Task: estimate the r2SCAN result for KPd$_{2}$Pb$_{2}$ (201) [C2/m, monoclinic].
Answer: E$_{surf}$ 0.51 J/m²

Q: What does Eliashberg theory (on r²SCAN's linear response, with PBEsol's spin-orbit correction) give for HfZr5N4 [C2/m]?
A: The r2SCAN superconducting coherence length in the clean limit, including any spin-orbit correction is 96 nm, the product λ⟨ω²⟩ of EPC constant and mean square phonon frequency in r2SCAN, with any SOC correction is 642 meV² and the α²F-weighted log-average phonon energy from r2SCAN, including any correction for SOC is 22.5 meV.

Q: What does r²SCAN+U, with HSE06's ε∞ give for FeSbO$_{4}$ [Cmmm, orthorhombic]?
A: The static k value is 14.8.

Task: estimate the r²SCAN+rVV10 result for Pb$_{3}$TiO$_{5}$ [Pmm2, orthorhombic].
Answer: bulk modulus 55 GPa

Task: estimate the r2SCAN result for Ca$_{2}$Cu$_{2}$Si$_{3}$ [Cmcm, orthorhombic].
Answer: bulk modulus 83 GPa

Q: What does r²SCAN+U give for α-B$_{2}$O$_{3}$?
A: The magnetic moment per atom is 0.00 Bohr magnetons per atom.

Q: What does r²SCAN+rVV10 give for In5PbSb3Te [P1]?
A: The magnetic moment per atom is 0.00 Bohr magnetons per atom.

Task: estimate the r2SCAN result for Cd$_{3}$BeS$_{4}$ [Pmn2$_{1}$, orthorhombic] (temperature: 300).
Answer: largest principal value of the r2SCAN BTE lattice thermal conductivity tensor at 300 K 6.22 W/m-K, isotopically pure average lattice thermal conductivity at 300 K (r2SCAN, BTE) 5.89 W/m-K, 4ph scattering rate Γ$_{4ph}$ normalised by the total rate for heat-carrying modes at 300 K (BTE with r2SCAN force constants) 13.0 %, phonon MFP at 50% of cumulative κ$_{L}$ at 300 K from the Boltzmann transport equation with r2SCAN 166.7 nm, a-axis lattice thermal conductivity at 300 K (r2SCAN, phonon BTE) 5.96 W/m-K and lattice thermal conductivity along the b axis at 300 K (BTE, r2SCAN) 5.00 W/m-K

Q: What does r2SCAN give for NiPtSi$_{2}$ (001) [P2$_{1}$/m, monoclinic] (without spin polarization)?
A: The E$_{surf}$ is 1.58 J/m².

Task: estimate the r2SCAN result for the (001) surface of CsO3 [P21/c] (remark: may be polar).
Answer: E$_{surf}$ 0.06 J/m²

Q: What does Boltzmann equation in r²SCAN give for Na$_{2}$GeO$_{3}$ [Cmc2$_{1}$, orthorhombic]?
A: The proportion of κ$_{L}$ due to wave-like phonon tunnelling at 300 K (Boltzmann equation, r2SCAN) is 7.77 %, the lattice thermal conductivity anisotropy ratio κ$_{max}$/κ$_{min}$ at 300 K (BTE, r2SCAN) is 1.43, the lowest directional κ$_{L}$ at 300 K (r2SCAN, phonon BTE) is 4.31 W/m-K, the average relative linewidth ⟨Γ/ω⟩ at 300 K from the r2SCAN phonon Boltzmann equation is 2.71 % and the directionally averaged lattice contribution to the thermal conductivity at 300 K (DFT, r2SCAN) is 4.99 W/m-K.

Task: estimate the HSE06 with independent particles result for ZrOTe [P4/nmm] (wavelength: 589).
Answer: electronic dielectric constant ε$_{∞}$ (HSE06, IPA) 9.46

Q: What does r²SCAN+rVV10 give for ScInSe$_{3}$ [Cmc2$_{1}$, orthorhombic]?
A: The volume per atom is 26.6 Å^3/atom.

Q: What does Boltzmann equation in r²SCAN give for Zn$_{4}$TeSe$_{2}$S [I$\bar{4}$2m, tetragonal]?
A: The lattice thermal conductivity anisotropy ratio κ$_{max}$/κ$_{min}$ at 300 K (BTE, r2SCAN) is 1.03, the lowest directional κ$_{L}$ at 300 K (r2SCAN, phonon BTE) is 12.46 W/m-K, the average frequency-normalised phonon broadening at 300 K at the r2SCAN level is 1.2 % and the average lattice thermal conductivity at 300 K from the Boltzmann transport equation with r2SCAN is 12.57 W/m-K.

Q: What does r2SCAN give for Mn3Ir5 [Cmmm]?
A: The maximum local magnetic moment is 3.51 μB, the magnetisation μ$_{0M}$ is 0.22 T, the abs((N_↑ − N_↓)/(N_↑ + N_↓)) at E$_{F}$ is 49 % and the ferromagnetic stabilization energy relative to the lowest competing magnetic order is -200 meV per magnetic atom.

Q: What does HSE06 give for ScInTe3 [R3m]?
A: The computed band-gap energy is 1.24 eV.